Simulation summary

According to r2SCAN+rVV10, (001)-oriented polar orthorhombic HfO₂ (space group Pca2_1) between short-circuited titanium-terminated TiN(111) electrodes (8 cation planes thick, rock-salt TiN strained to fit the film, abrupt single-domain model, polarization counted from cubic fluorite, with 1/2 O added and 1/2 H added for each outermost cation at its top interface, polarized toward the top interface, at the interface that the polarization points toward) (remark: not checked against measurements) has a furthest extent of the film's oxygen beyond its last cation layer towards the electrode of 1.57 Å.